First-principles data

ωB97M-V/SMD//B3LYP-D4 with no outer waters predicts that aqueous [PbF3]⁻ (trigonal pyramidal, singlet) has a Wiberg bond order from Pb to F of 0.41. HSE06 gives N_O–N_O in quartz (silicon dioxide) (space group P3221) (charge +1, spin 1/2, about C1 symmetry, nucleus: N with 1 N at 1.38 Å and 2 Si at 1.85 to 1.86 Å, part of the defect, 1.38 Å from the atom with the most spin) a net p spin on the atom (in its PAW sphere) of 0.301 electrons. rev-vdW-DF2 predicts that the MoSi2(110) surface step CH3C(a) → CH2C(a) + H(a) (tetragonal phase, Mo/Si-terminated) has a C-H distance in the transition state (breaking bond) of 1.83 Å, a magnitude of the transition state's imaginary frequency (rigid slab) of 591 cm-1, a net Bader charge on the adsorbate in the transition state of -1.81 e and a zero-point correction to the forward barrier of -0.13 eV. rev-vdW-DF2//r2SCAN+rVV10 gives the reaction [C4H9S]* + Ru(cymene)(chd) → [C4H9S]Ru(cymene)* + chd (Ru(cymene)(chd) = (1,3-cyclohexadiene)(p-cymene)ruthenium) at a full inhibitor layer of butanethiol (bound by BuSH → C4H9S* + ½ H2; 5.7 per nm²), less one molecule per cell, on clean ruthenium (0001) surface (supercell area of 1.57 nm²) (remark: not checked against measurements; from a constrained structure, not a true saddle; its electronic state is in doubt) a transition-state energy (relative to the separated reactants) of 4.58 eV and an activation barrier (from the adsorbed state) of 5.30 eV. ωB97M-V//ωB97X-D3(BJ) predicts that the TaCl4 + Cl⁺ dissociation channel of isolated TaCl5⁺ (remark: not checked against measurements) has a dissociation energy at 0 K of 6.22 eV. HSE06 ΔSCF on r2SCAN+rVV10 geometries gives a Ti atom (in Cl3Ti; bonded to 3 Cl, and to 2 O of the surface) of reacted TiCl4 (split into Cl3Ti (on Hf and O) and Cl (on Hf)) on clean m-HfO2(001) (θ = 0.95 nm⁻²) (remark: not checked against measurements; the surface is metastable, as it has a lower form; other products may be lower; less sure, as electrons probably drifted into a level that the hole pulls down; less sure for a transition metal in a compound) a core-level Ti 2p3/2 binding-energy shift (relative to Ti bonded to 4 Cl in gaseous TiCl4) of -1.49 eV. HSE06 on r2SCAN geometries predicts that Si3N4 (trisilicon tetranitride) (space group P63/m) (beta-Si3N4 lattice, one-dimensional strain perpendicular to the (10-10) planes, laterally clamped) (remark: on a coarse k-mesh that may miss the band edges) has a band gap (at r2SCAN's highest stress) of 2.78 eV. r2SCAN+rVV10 predicts that the reaction O-H* + MoO2Cl2 → O-MoO2Cl* + HCl (first ligand exchange) on hydroxylated anatase TiO2(001), OH_t density = 4.7 nm⁻² (t = terminal) (surface supercell of 1.28 nm²) has a Bader charge of the reacting Mo atom at the transition state of 2.56 e and a Bader charge of the reacting Cl atom at the transition state of -0.65 e. LAK on r2SCAN geometries predicts that an O atom (bonded to 2 In and 1 Ga; 3.84 Å from the defect) at interstitial H (charge -1; as H on metal; nearest metals Ga at 1.6 Å, Zn at 3.0 Å, In at 3.0 Å, Zn at 3.1 Å and Ga at 3.2 Å) in a-InGaZnO4 obtained at a quenching rate of 270 K ps⁻¹ (remark: such values missed their lab check; a learned potential made the glass; usually not the lowest form at this charge; includes a lasting rearrangement of the glass) has a quadrupole coupling C_Q of ¹⁷O of 5.76 MHz. HSE06 predicts that LaPd2Ga (space group Pnma) (r2SCAN structure, axes c < b < a) has a ballistic conductance per area (across the (001) plane) of 0.277 ×10¹⁵ S/m², a ballistic conductance per area (across the (100) plane) of 0.282 ×10¹⁵ S/m², a ballistic conductance per area (across the (010) plane) of 0.348 ×10¹⁵ S/m², a ballistic conductance per area (across the (110) plane) of 0.327 ×10¹⁵ S/m², a ballistic conductance per area (across the (101) plane) of 0.283 ×10¹⁵ S/m² and a ballistic conductance per area (across the (011) plane) of 0.314 ×10¹⁵ S/m². rev-vdW-DF2 predicts that the reaction SiF3CH3* → SiF2CH3* + F* on Mo(110) (remark: not checked against measurements) has a reaction energy (each species adsorbed separately) of -0.69 eV. PBEsol predicts that V_Ir-mediated Mo_Ir diffusion in face-centered cubic iridium (path: the lowest for long-range travel) (remark: a rival form or path lies close; this method missed its lab check) has a migration volume (positive if pressure raises the barrier) of 2.9 Å³, a slope of the migration barrier with tensile biaxial strain in the (111) plane (minimum over orientations) of -108 meV/%, a slope of the migration barrier with tensile biaxial strain in the (111) plane (maximum over orientations) of -103 meV/%, a slope of the migration barrier with tensile strain under uniaxial stress along [100] (minimum over orientations) of -159 meV/% and a slope of the migration barrier with tensile strain under uniaxial stress along [100] (maximum over orientations) of 33 meV/%. r2SCAN + T-matrix and Boltzmann transport predicts that the Cd_Zn defect in wurtzite zinc(II) oxide (space group P63mc) (neutral charge state, defect density 1×10²⁰ cm⁻³) (remark: this method missed its lab check; the longest shear waves are probably too slow) has a mean phonon-defect scattering rate from the force-constant change alone (0.5 THz) of 0.019 ns⁻¹ and a mean phonon-defect scattering rate from the force-constant change alone (1 THz) of 0.26 ns⁻¹. HSE06 predicts that one added water molecule (whole or as two hydroxyls) in amorphous In-Zn oxide (In:Zn = 1:3) (at a site beside a void where it rests at charge 0 as two hydroxyls, with O bonded to Zn at 2.01 Å, Zn at 2.04 Å, Zn at 2.06 Å, and O bonded to Zn at 2.04 Å, Zn at 2.08 Å, Zn at 2.09 Å, Fermi level at the conduction band minimum, against water vapour) (remark: a learned potential made the glass; not checked against measurements, and a related check on crystals missed; without dispersion; one site in one model) has a formation energy (charge 0) of -1.33 eV. r2SCAN on HSE06 geometries predicts that the Cd_i defect in diamond cubic elemental silicon (charge +1, spin 1/2, about Td symmetry, nucleus: Si with 4 Si at 2.35 to 2.36 Å, 4.55 Å from the atom with the most spin, mean of 12 alike) (remark: this charge is never the stable one; probably depends on the cell's size) has a net spin on the atom (in its Voronoi cell) of 0.010 electrons. ωB97M-V/SMD//B3LYP-D4 predicts that the aqueous cleavage of the As-O bond of As(OH)2-OAs(OH)2 (a cluster model of the native oxide of a III-V compound of As) by F⁻ (3 added explicit waters, c(etchant) = 1 mol/L, along the associative path) (remark: this method missed its lab check; the vibrations don't confirm a saddle) has a Gibbs energy of the first transition state relative to the separated reactants (As-F forms, 25 °C) of 55.0 kJ/mol. r2SCAN predicts that the I2 stacking fault on (0001) in GaN (gallium(III) nitride) (space group P63mc) (εzz = −3% (z ∥ plane normal), enthalpy at the corresponding fixed σzz, repeat distance 50 Å) (remark: not checked against measurements) has a computed band gap without the fault of 2.534 eV. r2SCAN+rVV10 predicts that the reaction Si-O + HCl → Si-Cl + H-O of one molecule with one Si-O bond in Si27C18O45H54 model of porous organosilicate glass (SiCOH) with two methyls for every three silicon atoms (scission of one 1.64 Å bond chosen for its low-lying transition state, with 3 O and 1 C around the attacked silicon and 2 Si subtending 133° at the leaving oxygen) (remark: this method missed its lab check on reaction energies; the glass is a bond-switching model) has a reaction energy (from the free gas and the empty glass, negative if favourable) of 0.04 eV. RPBE//rev-vdW-DF2 predicts that the reaction NiCp2(g) + SiH3CH3(g) → NiSi(s) + 11/5 CpH(g) + 7/5 H2(g) (remark: this method missed its lab check, putting depositions too far uphill) has an electronic reaction energy of -0.91 eV, a reaction free energy with each gas at 1 bar (200 °C) of -1.84 eV, a reaction free energy with each gas at 1 bar (300 °C) of -2.02 eV and a reaction free energy with each gas at 1 bar (400 °C) of -2.20 eV. PBE0-D3(BJ)//ωB97X-D3(BJ) gives the gas-phase dissociative ionization e⁻ + GeMe(NH2) → Ge(NH2) + CH3⁺ + 2 e⁻ (remark: not checked against measurements) a thermochemical threshold energy at 0 K of 12.67 eV. optB88-vdW//rev-vdW-DF2 gives the reaction AlH3* → AlH2* + H* on W(110) (remark: this method puts whole depositions too far uphill) a reaction energy (each species adsorbed separately) of -0.14 eV. harmonic transition-state theory on optB88-vdW//rev-vdW-DF2 gives the reaction Ta(N(CH3)2)3N* → Ta(N(CH3)2)2N* + N(CH3)2* on N-terminated ε-TaN(10-11) (remark: the same calculation in rev-vdW-DF2 missed its lab check on barriers) a log10 of the forward rate constant in s⁻¹ (200 °C) of 8.7, a log10 of the forward rate constant in s⁻¹ (300 °C) of 9.2, a log10 of the forward rate constant in s⁻¹ (400 °C) of 9.6 and a log10 of the backward rate constant in s⁻¹ (300 °C, per site at unit coverages) of 0.5. rev-vdW-DF2 gives the elementary step CH2CCH2* → CH2CCH* + H* on the Si-terminated (011) surface of MnP-type RhSi (axes b < a < c) (remark: this method missed its lab check) an activation barrier from the adsorbed reactant of 1.07 eV and an energy of the transition state relative to the gas-phase reactant of -0.78 eV. scalar-relativistic r2SCAN gives an isolated pair of neutral H and Bi atoms (lowest electronic state found, classical scattering by the repulsive part of the potential, Bi striking H at rest, by laboratory energy) (remark: not checked against measurements) a nuclear stopping cross section (at 20832 eV) of 266 eV Å², a nuclear stopping cross section (at 62497 eV) of 387 eV Å², a nuclear stopping cross section (at 208322 eV) of 498 eV Å² and a nuclear stopping cross section (at 624965 eV) of 542 eV Å². rev-vdW-DF2 predicts that WOCl3 (tungsten(V) oxytrichloride) (space group P42/mnm) (remark: not checked against measurements; has imaginary modes) has a harmonic free energy of formation at 200 °C (from solid W and O2 gas at 1 bar and Cl2 gas at 1 bar) of -1.079 eV/atom, a harmonic free energy of formation at 300 °C (from solid W and O2 gas at 1 bar and Cl2 gas at 1 bar) of -1.015 eV/atom and a harmonic free energy of formation at 400 °C (from solid W and O2 gas at 1 bar and Cl2 gas at 1 bar) of -0.951 eV/atom. HSE06 predicts that a C dangling bond (backed by three Si) near the interface of SiO2 on the polar faces of 4H-SiC (model 3) (0.9 Å into the 4H-SiC from interface 2, the C face, (000-1), of 4H-SiC against SiO2) (remark: one site in one model; this method missed its lab check) has an isotropic C-13 hyperfine coupling of the atom with the most spin (charge state 0) of 98.2 MHz. HSE06-D3(BJ)//r2SCAN+rVV10 gives the reaction O-H* + Ru(tmm)(CO)3 → O-Ru(CO)3(tmm·H)* (Ru(tmm)(CO)3 = tricarbonyl(trimethylenemethane)ruthenium) at a full inhibitor layer of aniline (bound by aniline + OH* → C6H6N* + H2O; 2.3 per nm²) on hydroxylated monoclinic ZrO2(-111), with 4.5 bridging OH per nm² (1.33 nm² cell) (remark: not checked against measurements) a reaction energy (from the separated reactants to the adsorbed products) of 0.10 eV. PBEsol + Landauer transport predicts that the Σ3 (22-1)/(001)[1-10] asymmetric tilt grain boundary in CsCl-type NiAl (remark: the same calculation in r2SCAN missed its lab check on pure metals' clean boundaries) has a specific resistance of 0.701 fΩ m², a mean electron reflection probability (incident from the (22-1) grain) of 43.9 %, a mean electron reflection probability (incident from the (001) grain) of 39.8 % and a Landauer conductance per area of 0.5970 ×10¹⁵ S/m². rev-vdW-DF2 predicts that substitutional As on the S site in freestanding 2H-MoS2 monolayer (remark: not checked against measurements) has a formation energy when neutral (from solid As and α-S) of 2.16 eV. r2SCAN-D4/SMD//B3LYP-D4 with no outer waters gives aqueous complex formation ([Ru(H2O)6]^2+ + C2H7NO = [Ru(C2H7NO)(H2O)4]^2+ + 2 H2O) (ligand, in any protonation state: ethanolamine) (remark: the same calculation in ωB97M-V/SMD missed its lab check; the method's mean absolute error on like measurements is 8.8 log units) a log10 of the binding constant at 25 °C of 13.3. HSE06 on r2SCAN geometries gives an In atom (neighbours O at 2.09, 2.09 and 2.28 Å; nearest metal Ga at 3.04 Å; 2.22 Å from the defect) with the most spin in its sphere at an O vacancy holding one H (charge 0; as H on metal; the missing O was bonded to 2 In and 1 Ga; nearest metals Ga at 1.8 Å, In at 2.2 Å, In at 2.3 Å, Ga at 3.0 Å and Ga at 3.4 Å) in amorphous In-Ga oxide (In:Ga = 1:2) (remark: a learned potential made the glass; this form is never the stable one in HSE06) a net s spin on the atom (in its PAW sphere) of 0.270 electrons, a net p spin on the atom (in its PAW sphere) of 0.095 electrons and a net d spin on the atom (in its PAW sphere) of 0.002 electrons. PBE0-D3(BJ)/SMD//B3LYP-D4 gives the aqueous oxidation of the Si-Si bond of SiH-Si across the dimer of a nine-atom cage cut from Si(100) and capped with H (a cluster model of silicon) by peracetic acid (3 further explicit waters, etchant at 1 mol/L, one-step oxidation) (remark: this method missed its lab check) a Gibbs energy of the reactant complex relative to the separated reactants (25 °C) of 22.6 kJ/mol, a Gibbs energy of the transition state relative to the separated reactants (2 Si-O bonds form, Si-Si breaks, O-O breaks and 4 H transfers, 25 °C) of 99.8 kJ/mol and a Gibbs energy of the product complex relative to the separated reactants (25 °C) of -432.1 kJ/mol.